First-principles data

According to r²SCAN, SrPtGe<sub>2</sub> (space group Cmcm, no. 63) has a shear modulus μ of 23 GPa and a Young's modulus of 62 GPa.
At the r²SCAN level, Mn<sub>7</sub>F<sub>16</sub> (space group C2/m, no. 12) shows a shear modulus μ of 22 GPa and a Young's modulus of 60 GPa.
According to r2SCAN+rVV10, LaGeSe<sub>3</sub> (space group P2<sub>1</sub>/c, no. 14) has a shear modulus μ of 22 GPa and a Young's modulus of 57 GPa.
At the r2SCAN+U level, Ba<sub>3</sub>Mo<sub>2</sub>O<sub>8</sub> (space group C2, no. 5) shows a shear modulus μ of 25 GPa and a Young's modulus of 65 GPa.
According to r2SCAN+rVV10, La<sub>3</sub>ZnSi<sub>2</sub> (space group Pnma, no. 62) has a shear modulus μ of 32 GPa and a Young's modulus of 80 GPa.
According to r2SCAN+D4, Nb<sub>3</sub>Se<sub>4</sub> (space group P6<sub>3</sub>/m, no. 176) has a shear modulus μ of 46 GPa and a Young's modulus of 117 GPa.
At the r²SCAN level, CsCl-type ScAg shows a shear modulus μ of 34 GPa and a Young's modulus of 91 GPa.
According to r²SCAN, Cu4HfTe4 (space group I-42m) has a shear modulus μ of 29 GPa and a Young's modulus of 74 GPa.
At the r²SCAN level, Sc<sub>2</sub>OSe<sub>2</sub> (space group P2<sub>1</sub>/c, no. 14) shows a shear modulus μ of 40 GPa and a Young's modulus of 106 GPa.
At the r²SCAN level, TbCoC (space group P4<sub>2</sub>/mmc, no. 131) shows a shear modulus μ of 66 GPa and a Young's modulus of 171 GPa.
At the r²SCAN level, Nb15MoO40F (space group C2) shows a shear modulus μ of 65 GPa and a Young's modulus of 172 GPa.
At the r²SCAN level, Hf<sub>4</sub>BN<sub>2</sub> (space group C2/m, no. 12) shows a shear modulus μ of 124 GPa and a Young's modulus of 305 GPa.
According to r2SCAN+U, Zn<sub>3</sub>MnS<sub>4</sub> (space group I-42m, no. 121) has a shear modulus μ of 30 GPa and a Young's modulus of 78 GPa.
At the r²SCAN level, GdPdBi (space group F-43m, no. 216) shows a shear modulus μ of 40 GPa and a Young's modulus of 104 GPa. In experiments on it, the Young's modulus is 102 GPa (half-Heusler, polycrystal, spark plasma sintered, PEM).
According to r²SCAN, Fe<sub>2</sub>Pd<sub>5</sub> (space group C2/c, no. 15) has a shear modulus μ of 51 GPa and a Young's modulus of 138 GPa.
At the r²SCAN level, CaIrIn<sub>4</sub> (space group Pmma, no. 51) shows a shear modulus μ of 40 GPa and a Young's modulus of 101 GPa.
According to r²SCAN, LaNi<sub>2</sub>Zn<sub>5</sub> (space group Immm, no. 71) has a shear modulus μ of 29 GPa and a Young's modulus of 78 GPa.
According to r²SCAN, HfZr<sub>2</sub>N (space group Cmc2<sub>1</sub>, no. 36) has a shear modulus μ of 78 GPa and a Young's modulus of 198 GPa.
According to r²SCAN, RbSbTeO6 (space group P312) has a shear modulus μ of 28 GPa and a Young's modulus of 72 GPa.
According to r²SCAN, Hf<sub>2</sub>ZrGaC (space group Cmcm, no. 63) has a shear modulus μ of 106 GPa and a Young's modulus of 257 GPa.
According to r2SCAN+rVV10, CaAu<sub>3</sub>Ge (space group P4/nmm, no. 129) has a shear modulus μ of 24 GPa and a Young's modulus of 67 GPa.
According to r²SCAN, CaAl<sub>2</sub>O<sub>4</sub> (space group Fd-3m, no. 227) has a shear modulus μ of 51 GPa and a Young's modulus of 139 GPa.
According to r²SCAN, CrSi (space group P2<sub>1</sub>3, no. 198) has a shear modulus μ of 113 GPa and a Young's modulus of 274 GPa. In experiments on CrSi (P213), the Young's modulus is 269.78 GPa.
At the GGA-PBEsol level, Sc<sub>3</sub>Fe<sub>2</sub>Si<sub>3</sub> (space group Cmcm, no. 63) shows a shear modulus μ of 86 GPa and a Young's modulus of 213 GPa.
According to r²SCAN, Zr5C4N (space group R-3m) has a shear modulus μ of 179 GPa and a Young's modulus of 428 GPa.
According to r2SCAN+rVV10, La<sub>3</sub>BiTe<sub>2</sub> (space group Cmmm, no. 65) has a shear modulus μ of 30 GPa and a Young's modulus of 76 GPa.
At the r2SCAN+rVV10 level, CrAsSe<sub>3</sub> (space group C2/m, no. 12) shows a shear modulus μ of 13 GPa and a Young's modulus of 34 GPa.
At the r²SCAN level, ScMoSi (space group Pnma) shows a shear modulus μ of 93 GPa and a Young's modulus of 230 GPa.
At the r²SCAN level, FeB4 (space group Pnnm) shows a shear modulus μ of 207 GPa and a Young's modulus of 499 GPa.
At the r2SCAN+U level, CaV<sub>4</sub>O<sub>9</sub> (space group P4/n, no. 85) shows a shear modulus μ of 47 GPa and a Young's modulus of 113 GPa.
At the r²SCAN level, In4C3 (space group R-3m) shows a shear modulus μ of 59 GPa and a Young's modulus of 150 GPa.
At the r²SCAN level, CrTiVTe<sub>4</sub> (space group Cm, no. 8) shows a shear modulus μ of 33 GPa and a Young's modulus of 82 GPa.